With rVV10, we obtain for Cu2SnCl6 in R3 a minimum optical phonon frequency ω_min at the Γ point (imaginary modes negative) of 62.47 1/cm. With MACE-MPA-0 (machine-learned potential), we obtain for CuMnBiSe3 in P21/m (remark: not the ground state) a minimum optical phonon frequency ω_min at the Γ point (imaginary modes negative) of 16.75 1/cm. With PET-OMat-S (machine-learned potential), we obtain for SrCa4Ag2 in P21/m a minimum optical phonon frequency ω_min at the Γ point (imaginary modes negative) of 35.94 1/cm. With rVV10, we obtain for Hf2VS4Te2 in C2/m a minimum optical phonon frequency ω_min at the Γ point (imaginary modes negative) of 46.66 1/cm. With rVV10, we obtain for MoTlOI4 in C2 (remark: not the ground state) a minimum optical phonon frequency ω_min at the Γ point (imaginary modes negative) of 34.67 1/cm. Calculations on La4CoBi2 in I4/mmm with DFT (PBEsol) yield a minimum optical phonon frequency ω_min at the Γ point (imaginary modes negative) of 48.70 1/cm. With PET-OMAD-S (machine-learned potential), we obtain for Y3PSb2 in I4/mmm a minimum optical phonon frequency ω_min at the Γ point (imaginary modes negative) of 58.59 1/cm. With EAM (force field), we obtain for CoNi2Cu in I4/mmm a minimum optical phonon frequency ω_min at the Γ point (imaginary modes negative) of 195.6 1/cm. With PET-OMat-S (machine-learned potential), we obtain for Sc6PAs5 in C2/m a minimum optical phonon frequency ω_min at the Γ point (imaginary modes negative) of 118.5 1/cm. With DFT (PBEsol), we obtain for Y4ScAu5 in P4/mmm a minimum optical phonon frequency ω_min at the Γ point (imaginary modes negative) of 34.05 1/cm. Calculations on Ag2GeTe3 in Cc with DFT (PBEsol) yield a minimum optical phonon frequency ω_min at the Γ point (imaginary modes negative) of 22.07 1/cm. Calculations on Pt5Al in P4/mmm with PET-OMat-S (machine-learned potential) yield a minimum optical phonon frequency ω_min at the Γ point (imaginary modes negative) of 50.61 1/cm.